Ge2 Mg1 O5 [Cmcm, no. 63] / HSE / calculated direct gap E_g,dir 4.566 eV
zirconium monotelluride (ZrTe) [I4_1md, no. 109] / rev-vdW-DF2 (remark: without LO-TO splitting) / highest Γ-point phonon frequency 212 cm-1
Ca4 Mg1 Te5 [Immm, no. 71], +2% biaxial strain in the (001) plane / HLE17 / calculated energy band gap 2.3 eV
zinc aluminum selenide (ZnAl2Se4) [I-42m, no. 121] / GGA-PBEsol / lowest zone-center optical phonon frequency (negative if imaginary) 84.47 cm-1 / average κ_L at 300 K 8.199 W/(m K) / κ_L perpendicular to c at 300 K 8.776 W/(m K) / c-axis lattice thermal conductivity at 300 K 7.045 W/(m K) / directionally averaged lattice thermal conductivity at 300 K without isotope scattering 8.546 W/(m K)